gaseous n-C3F7I, name: heptafluoro-1-iodopropane
functional: PBE0-D3(BJ)//ωB97X-D3(BJ)
remark: not checked against measurements
vertical electron affinity EA_v: 0.23 eV
adiabatic electron affinity E_ea: 1.54 eV
anion vertical electron detachment energy (VEDE): 2.90 eV

bare TiN(100), reaction Ru(EtCp)2 → C14H17Ru* + H* (by C-H scission, on the surface's metal atoms; Ru(EtCp)2 = bis(ethylcyclopentadienyl)ruthenium), 1.16 nm² cell, gas at 10 Pa
functional: transition-state theory on optB88-vdW//r2SCAN+rVV10
remark: r2SCAN+rVV10 missed its lab check on sticking probabilities; assumes that the H is carried off; crowded by its periodic images; its electronic state is in doubt
log10 of the net turnover frequency in s⁻¹ at 150 °C, neglecting competing reactions: -2.0
log10 of the net turnover frequency in s⁻¹ at 250 °C, neglecting competing reactions: -1.8
log10 of the net turnover frequency in s⁻¹ at 350 °C, neglecting competing reactions: -1.6
log10 of the net turnover frequency in s⁻¹ at 450 °C, neglecting competing reactions: -1.5

reaction CH4* → CH3* + H* on Al/Ni-terminated NiAl(110) precovered with 8.5 CH3 per nm², periodic surface cell of 0.94 square nanometres
functional: harmonic transition-state theory on rev-vdW-DF2
remark: this method missed its lab check on clean surfaces' barriers; the barrier may be too high, as the path starts above the reactants' lowest state
log10(k_1/s⁻¹), forward step, T = 200 °C: -13.6
log10(k_1/s⁻¹), forward step, T = 300 °C: -9.6
log10(k_1/s⁻¹), forward step, T = 400 °C: -6.7
log10 of the reverse reaction rate per site in s⁻¹ at unit coverages and 300 °C: 6.6
log₁₀ of the reaction probability per gas-surface collision at 300 °C, without blocking by the layer: -21.3

non-polar orthorhombic (Pbcn) HfO2 with Al on 6.25% of the cation sites and compensating vacancies on 1.56% of the O sites, clamped to the polar phase's (001) plane at -2% biaxial strain, in its own lowest orientation, one quasi-random Hf30Al2O63 cell
functional: HSE06 on r2SCAN+rVV10 geometries
remark: not checked against measurements
calculated band gap E_g (counting any defect levels): 5.57 eV

an adlayer of atomic Zn on Ru(0001), 1.02 nm² cell
functional: harmonic free energies on optB88-vdW//rev-vdW-DF2
remark: not checked against measurements; rough, and ignores reactions; a lower bound, as no denser layer was counted
equilibrium coverage (200 °C, under 10 Pa of Zn): 15.7 per nm²
equilibrium coverage (300 °C, under 10 Pa of Zn): 15.7 per nm²
equilibrium coverage (400 °C, under 10 Pa of Zn): 15.7 per nm²

the gas-phase reaction [Ti(OEt)4]2 → 2 Ti(OEt)4
functional: a collision-limit estimate on r2SCAN-D4//PBE0-D3(BJ)
remark: not checked against measurements; at the collision or kT/h limit
maximum possible log10 k∞ at 400 °C, k∞ in s⁻¹: 13.1

Ir + Pt system (two neutral atoms in free space), collision: head-on, energy: CM frame, electronic state: lowest found
functional: scalar-relativistic LDA
remark: not checked against measurements; lacks spin-orbit coupling, which matters here
r_min at 1 eV: 1.768 Å
r_min at 3 eV: 1.723 Å
r_min at 10 eV: 1.618 Å
r_min at 30 eV: 1.455 Å
r_min at 100 eV: 1.229 Å
r_min at 300 eV: 1.009 Å

bare amorphous InGaZnO4, C atom (in C6H15O3Si; bonded to 2 H, O and C; one of 3 alike) of reacted Si(OEt)4 (split into C6H15O3Si (on O and Zn) and C2H5O (on Zn)), coverage 0.86 per nm²
functional: HSE06 ΔSCF on r2SCAN+rVV10 geometries
remark: its lab check passed, but had no case like this; one small patch, and a learned potential made the glass; other products may be lower
C 1s XPS peak position on a binding-energy scale zeroed at the adsorbate-free surface's vacuum level and calibrated with one measured line: 292.62 eV

amorphous In-Ga-Zn oxide (In:Ga:Zn = 2:2:1), O atom (neighbours Zn at 1.91 Å (which has 4 O), In at 2.14 Å (6 O), In at 2.18 Å (5 O), In at 2.25 Å (6 O)), defect-free, quenched sample 1, 1 eV broadening, energy scale calibrated to ZnO's measured peak
functional: r2SCAN with a full core hole
remark: not checked against measurements; a learned potential made the glass
O K-edge σ_abs at peak 1 of 3: 0.80 Mb
peak absorption cross section at the oxygen K edge (2nd peak out of 3): 0.94 Mb
σ_abs at the 3rd of 3 O K-edge peaks: 0.42 Mb

oxygen vacancy with incorporated chlorine near the interface between amorphous HfO2 and the amorphous InGaZn4O7 beneath it, d_int = 0.2 Å (in a-HfO2, from interface #1)
functional: HSE06
remark: one site in one model; the defect moves or rebonds away from this site; a lower structure may be missing; not checked against measurements
reaction energy of passivation with Cl2 as the atomic reservoir, E_F at midgap of amorphous InGaZn4O7 (negative if exothermic): 1.22 eV
DFT reaction energy of HCl passivation with 1/2 H2 by-product, E_F at mid-gap in amorphous InGaZn4O7 (negative values exothermic): 2.20 eV

anatase cell of 12 TiO2 units in which indium replaces 2 of the titanium atoms and 1 oxygen atom is missing, lowest-energy configuration found, zero stress, space group P1, axes of the ideal anatase cell with a ≤ b
functional: PBEsol on r2SCAN+rVV10 geometries
remark: not checked against measurements
average Born effective charge of O along the a axis: -2.97 e
average Born effective charge of O along the b axis: -2.64 e
average Born effective charge of O along the c axis: -2.66 e

cyclo[CCH2CH2CHCHCH2CH2CH] adsorbed on Ir(111) precovered with 3.9 C per nm², periodic surface cell of 1.03 square nanometres
functional: RPBE//rev-vdW-DF2
remark: the same calculation in rev-vdW-DF2 missed its lab check on clean surfaces; the layer rearranges into a higher form than its reference, and a lower one may exist; the search may have missed a lower arrangement of the layer
formation energy relative to CH4(g) and H2(g): 10.16 eV
adsorption energy relative to that on the clean surface (positive = destabilized): 0.80 eV